Compound & Symmetry & System & Functional & Remark & Defect formation energy [eV] \\
\hline
Ge₇Sn & C2/m & point defect V_{Ge}⁰ (site 2 of 5), 32-atom cell, Ge-rich & r2SCAN+rVV10 & doubtful: it includes the strain energy of another functional's geometry & 2.14 \\
Ag₅Pt₄ & I4/mmm & point defect Ag_{Pt}⁰, 27-atom cell, Ag-rich & DFT-PBEsol & - & -0.14 \\
V5O12 & P1 & neutral V vacancy (site 4 of 5), 34-atom cell, O-rich & DFT (r2SCAN) & doubtful: the cell, or its vacuum, may be too small for this result & 3.36 \\
Al₃GaIn₃P₇ & Imm2 & point defect V_{In}⁰ (site 3 of 3), 28-atom cell, from the pure elements & MACE-MPA-0 (machine-learned potential) & - & 3.52 \\
AlGa₂N₂P & P3m1 & point defect V_{N}⁰ (next to 3 Al and 1 Ga), 24-atom cell, from the pure elements & DFT (r2SCAN) & - & 4.64 \\
Au₂InSb & P-6m2 & point defect Au_{In}⁰, 32-atom cell, from the pure elements & PET-OMat-S (machine-learned potential) & - & 0.83 \\
Al₃Ga₃InN₇ & R3m & point defect V_{Ga}⁰ (site 2 of 3), 42-atom cell, from the pure elements & r2SCAN+rVV10 & - & 7.43 \\
Nb₅P₈Ta₃ & P1 & point defect V_{P}⁰ (site 5 of 5), 32-atom cell, from the pure elements & r2SCAN+D3(BJ)-ATM & doubtful: it includes the strain energy of another functional's geometry & 4.68 \\
CLa₃Tl & Pm-3m & point defect V_{C}⁰, 35-atom cell, from the pure elements & PET-OMAD-S (machine-learned potential) & - & -0.76 \\
Mo₃Ni & Pm-3n & point defect V_{Mo}⁰, 32-atom cell, Mo-rich & OFR2 & doubtful: it includes the strain energy of another functional's geometry & 2.71 \\
C₄HfMoZr₂ & R3m & point defect Hf_{Zr}⁰ (site 1 of 2), 32-atom cell, from the pure elements & DFT-PBEsol & doubtful: the cell's symmetry or starting geometry may have kept it from a lower structure & -0.18 \\
CoCuSnBi & P3m1 & neutral Cu vacancy, 36-atom cell, from the pure elements & DFT (r2SCAN) & - & 0.35 \\
Ag3Zn3In & P63/m & neutral In-on-Zn antisite, 28-atom cell, from the pure elements & DFT-PBEsol & - & 0.33 \\
Au₆Ba₂Ge₃ & P31m & point defect Ge_{Au}⁰ (4-fold site), 33-atom cell, from the pure elements & DFT-PBEsol & - & -0.06 \\
BaBrCaSb & R-3m & point defect V_{Ca}⁰, 32-atom cell, from the pure elements & r2SCAN+D3(BJ)-ATM & doubtful: it includes the strain energy of another functional's geometry & 4.36 \\
Br₂ITi & Amm2 & point defect Iᵢ⁰, 32-atom cell, from the pure elements & HSE06+D3(BJ) & doubtful: it includes the strain energy of another functional's geometry & 1.43 \\
Cd₅Hg₂S₈Zn & Cm & point defect Zn_{Hg}⁰ (site 2 of 2), 48-atom cell, from the pure elements & r2SCAN+D3(BJ) & doubtful: it includes the strain energy of another functional's geometry & -1.34 \\
α-uranium(VI) oxide & P-3m1 & point defect Heᵢ⁰, 36-atom cell, O-rich & OFR2 & doubtful: it includes the strain energy of another functional's geometry & 0.83 \\
RbAg3Te2 & P-3m1 & neutral H interstitial, 36-atom cell, from the pure elements & DFT (LDA) & doubtful: it includes the strain energy of another functional's geometry & 0.86 \\
AuBa₂ClO₂ & R-3m & point defect V_{O}⁰, 42-atom cell, from the pure elements & r2SCAN+D3(BJ) & - & 3.75 \\
AsAu₃Ba₂Sn₄ & P-4m2 & point defect As_{Sn}⁰ (site 3 of 3), 30-atom cell, from the pure elements & PET-MAD-S 1.6 (machine-learned potential) & - & 0.18 \\
Ag₅Ca₂Zn₂ & P4/mmm & point defect Zn_{Ca}⁰ (12-fold site), 36-atom cell, from the pure elements & N12 & doubtful: it includes the strain energy of another functional's geometry & 0.42 \\
PdSbSr & P6₃/mmc & point defect Bᵢ⁰, 24-atom cell, from the pure elements & hybrid DFT (HSE06) & doubtful: it includes the strain energy of another functional's geometry & 1.12 \\
AlGa₃In₄Sb₈ & Pm & point defect In_{Ga}⁰ (site 2 of 3), 32-atom cell, from the pure elements & hybrid DFT (HSE06) & doubtful: it includes the strain energy of another functional's geometry & 0.07 \\